When Ti3CuAl3Ge2 (P-62m) is calculated with r2SCAN meta-GGA (remark: metallic, and in good metals electrons carry most of the heat), the ratio of bulk to shear moduli (K/G) is 1.82, the longitudinal elastic wave velocity (vl) is 6.58 km/s, the transverse sound velocity is 3.71 km/s, the average elastic wave velocity vm is 4.12 km/s, the T_Debye is 496 K and the κL,min is 1.3 W/m-K.
When ScY3As4 (Cmmm) is calculated with r2SCAN meta-GGA, the 11 component of the elastic stiffness tensor in Voigt notation is 156 GPa, the 12 component of the elastic stiffness tensor in Voigt notation is 29.5 GPa, the 13 component of the elastic stiffness tensor in Voigt notation is 64.2 GPa, the 22 component of the elastic stiffness tensor in Voigt notation is 192 GPa, the 23 component of the elastic stiffness tensor in Voigt notation is 29.5 GPa and the 33 component of the elastic stiffness tensor in Voigt notation is 156 GPa.